| formula | symmetry | method | remark | result |
|---|---|---|---|---|
| AlInNb2O8 | Cm | DFT (PBEsol) | - | harmonic mean of the directional hole effective masses 2.729 m₀; polycrystalline shear modulus in the Voigt-Reuss-Hill approximation 54.54 GPa; Young's modulus E in the Hill approximation 147.9 GPa; highest zone-center phonon frequency of the computed cell 923.4 cm⁻¹; E_mix (ref. AlNbO₄ and InNbO₄, both C2/m) 44.12 meV atom⁻¹; Poisson's ratio (Voigt–Reuss–Hill average) 0.356 |
| lithium metavanadate (LiVO₃) | Cm, monoclinic | DFT (r2SCAN) | - | harmonic mean of the directional hole effective masses 2.898 m₀; polycrystalline shear modulus in the Voigt-Reuss-Hill approximation 12.55 GPa; Young's modulus E in the Hill approximation 34.47 GPa; Poisson's ratio (Voigt–Reuss–Hill average) 0.373; isotropic aggregate VP 5.178 km/s |
| SrCaMgN₆C₆O₆ | R3, rhombohedral | hybrid DFT (HSE06) | - | harmonic mean of the directional hole effective masses 2.604 m₀; polycrystalline shear modulus in the Voigt-Reuss-Hill approximation 36.58 GPa; Young's modulus E in the Hill approximation 93.42 GPa; highest zone-center phonon frequency of the computed cell 1612 cm⁻¹; E_mix (ref. Ca₂MgN₆C₆O₆ and Sr₂MgN₆C₆O₆, both R-3) 2.119 meV atom⁻¹; Poisson's ratio (Voigt–Reuss–Hill average) 0.277 |
| ZnIn₂S₂Se₂ | C2, monoclinic | PBEsol+U | - | harmonic mean of the directional hole effective masses 0.323 m₀ |
| ordered Sn₀.₃₇₅Si₀.₆₂₅ | I-42m, tetragonal | DFT (r2SCAN) | - | harmonic mean of the directional hole effective masses 0.151 m₀ |
| Ga2B2AsPSb2 | C2 | revTPSS | doubtful: the gap is so narrow that the bands may be inverted | harmonic mean of the directional hole effective masses 0.188 m₀ |
| ZnCrO4 | P2/c | mBJ | doubtful | harmonic mean of the directional hole effective masses 1.818 m₀ |
| CaSnTeO6 | P312 | TPSS | - | harmonic mean of the directional hole effective masses 3.673 m₀ |
| AgCd₂GaSe₄ | I-42m, tetragonal | optB88-vdW | doubtful: the gap is so narrow that the bands may be inverted | harmonic mean of the directional hole effective masses 0.090 m₀ |
| Cd₂Be₂SeTe₃ | P3m1, trigonal | r2SCAN+rVV10 | - | harmonic mean of the directional hole effective masses 0.333 m₀ |
| BeHg₂Zn₂Se₅ | I-4m2, tetragonal | r2SCAN+rVV10 | - | harmonic mean of the directional hole effective masses 0.192 m₀ |
| Sc₂Hf₂O₇ | C2/m, monoclinic | TASK | - | harmonic mean of the directional hole effective masses 2.176 m₀ |
| NaLi₂Tl₂Br₅ | Cm, monoclinic | hybrid DFT (HSE06) | - | harmonic mean of the directional hole effective masses 0.778 m₀ |
| Ba₆ZrSe₈ | Fm-3m, cubic | DFT (PBEsol) | - | harmonic mean of the directional hole effective masses 0.622 m₀; polycrystalline shear modulus in the Voigt-Reuss-Hill approximation 21.57 GPa; Young's modulus E in the Hill approximation 54.45 GPa; C11 83.38 GPa; C12 15.52 GPa; C44 15.80 GPa |
| SnHg₄Se₅ | I-4, tetragonal | AM05 | - | harmonic mean of the directional hole effective masses 2.074 m₀ |
| CaCP₂ | R-3m, rhombohedral | DFT (r2SCAN) | - | harmonic mean of the directional hole effective masses 0.276 m₀ |